Computed values

* reaction Mo(CH2CHCH2)Cp(CO)2* → Mo(CH2CCH2)Cp(CO)2* + H* on Mo(321) precovered with 6.6 CO per nm², 1.67 nm² of surface per periodic cell: rev-vdW-DF2 (remark: this method missed its lab check on clean surfaces' barriers; the barrier may be far too high, as the path may not begin at the reactant's lowest pose; the clean surface was searched harder than the layer) energy of the transition state less that on the clean surface, both relative to the gas 1.91 eV
* reaction Ru(chd)(CO)3* → Ru(CO)3* + chd* on Ru(10-15) precovered with 5.9 NH per nm², 1.69 nm² cell, chd: 1,3-cyclohexadiene: RPBE//rev-vdW-DF2 (remark: the layer rearranges into a higher form than its reference, and a lower one may exist; the search may have missed a lower arrangement of the layer; the clean surface was searched harder than the layer; DFT didn't follow the whole path; it binds differently on the clean surface; the clean surface's value is doubtful) energy of the transition state less that on the clean surface, both relative to the gas 2.12 eV
* bond-breaking step CH3CH2OH* → CH2CH2OH* + hydrogen adatom on iridium (111) with a preadsorbed CH2CHCH2 density of 2.9 nm⁻², 1.03 nm² of surface per periodic cell: rev-vdW-DF2 (remark: this method missed its lab check on clean surfaces' barriers; it binds differently on the clean surface) energy of the transition state less that on the clean surface, both relative to the gas 0.43 eV
* the reaction Rh(CH2CHCHCH2)(Cp)* → Rh(CH2CHCHCH)(Cp)* + H* on Rh(111) precovered with 10.2 O per nm², 1.57 nm² cell: r2SCAN+rVV10//rev-vdW-DF2 (remark: the same calculation in rev-vdW-DF2 missed its lab check on clean surfaces' barriers; the slab's lower magnetic state isn't used; it binds differently on the clean surface) energy of the transition state less that on the clean surface, both relative to the gas 2.23 eV
* the reaction Ni(CH2CHCH2)(Cp)* → Ni(CH2CHCH2)* + (Cp)* on Ni/Si-terminated NiSi(111) precovered with 2.6 N(CH3)2 per nm², 1.16 nm² cell: optB88-vdW//rev-vdW-DF2 (remark: the same calculation in rev-vdW-DF2 missed its lab check on clean surfaces' barriers; the barrier may be too high, as the path starts above the reactants' lowest state; the layer rearranges into a higher form than its reference, and a lower one may exist; the clean surface was searched harder than the layer; it binds differently on the clean surface; the clean surface's value is doubtful) energy of the transition state less that on the clean surface, both relative to the gas 0.97 eV
* the reaction Al(N(CH3)2)3* → Al(N(CH3)2)2* + N(CH3)2* on Al/Ni-terminated NiAl(110) precovered with 3.0 (Cp) per nm², 1.64 nm² cell: optB88-vdW//rev-vdW-DF2 (remark: the same calculation in rev-vdW-DF2 missed its lab check on clean surfaces' barriers; the layer rearranges into a higher form than its reference, and a lower one may exist; it binds differently on the clean surface) energy of the transition state less that on the clean surface, both relative to the gas 1.59 eV